Computed values

| Compound | Symmetry | System | Method | Remark | Result |
|---|---|---|---|---|---|
| In2CuNi2 | - | (11-20)-oriented slab, around 8 Å in thickness, indices relative to the ordered structure's axes, outermost In exchanged for Ag | HISS | doubtful | near-Fermi-level density of states (DOS, window half-width ≈ 0.2 eV) 0.312 states/eV per atom |
| NdKS2 | R-3m | - | DFT-r2SCAN | - | maximum site-projected spin moment 3.007 μB |